{"compound": "In0.5Al0.0625Ga0.4375As/In0.3125Al0.6875As0.875P0.125 on InP(001)", "method": "HSE06 + spin-orbit coupling", "hole barrier from In₀.₅Al₀.₀₆₂₅Ga₀.₄₃₇₅As into In₀.₃₁₂₅Al₀.₆₈₇₅As₀.₈₇₅P₀.₁₂₅ [eV]": 0.271, "calculated E_g(In₀.₅Al₀.₀₆₂₅Ga₀.₄₃₇₅As) [eV]": 0.742}
{"compound": "magnesium bromide (0001) (P3̄m1)/ScAl₃N₄(010) (Cm) [wurtzite (11-20)]", "method": "r²SCAN+rVV10 with HSE06 band edges", "hole barrier from MgBr₂ into ScAl₃N₄ [eV]": -2.09, "electron barrier from ScAl₃N₄ into MgBr₂ [eV]": -1.67}
{"compound": "alumina(112̄0) (corundum type) with a Cu₃Au(111) overlayer", "method": "r²SCAN+rVV10", "remark": "this method failed a lab check: a work of adhesion's change between two substrates", "ideal work of separation [J/m²]": 1.27, "work of adhesion W_ad (at most 2γ_metal) [J/m²]": 1.27, "Young contact angle θ_Y [°]": 103}
{"compound": "AuBa/a-HfO₂ interface", "method": "r²SCAN with HSE06 band edges", "remark": "a learned potential made the glass; doubtful", "Schottky barrier height for holes [eV]": 4.59}